Simulation summary

Formula & Space group & System & Theory & Remark & Result \\
\hline
CoSi & P213 & free-standing 1.75 nm thick (100) film, 32 atomic layers, both faces Co/Si-terminated and cut 0.87 Å above the next Co/Si layer, with 5.2 H atoms/nm² adsorbed in an ordered layer on the top face, 300 K, current along the less conductive in-plane <100> axis & RPBE on rescaled r2SCAN geometries & not checked against measurements; functionals differ widely on its moments & ballistic conductance per unit width 3.53 G₀/nm; Sharvin conductance per unit area 0.153 ×10¹⁵ S/m²; per-area ballistic conductance ratio (G/A)/(G/A)_bulk 2.04; conductivity relative to bulk at the same constant relaxation time 1.48; majority-spin fraction of the ballistic conductance 55 %; fraction of the adsorbate-free film's ballistic conductance along the same lattice direction 0.852 \\
NbSi$_{2}$ & P6$_{2}$22 & freestanding 1.13-nm-thick (10-11)-oriented thin film, atomic layers: 29, termination: Si on both faces, as-cut spacing to next Si layer: 0.67 Å, temperature: 300 K, transport direction: [11-2-3] & RPBE on rescaled r2SCAN geometries & not checked against measurements; partly reconstructed from the ideal cut & ballistic conductance per unit width 3.50 G₀/nm; Sharvin conductance per unit area 0.238 ×10¹⁵ S/m²; per-area ballistic conductance ratio (G/A)/(G/A)_bulk 0.647; conductivity relative to bulk at the same constant relaxation time 0.315 \\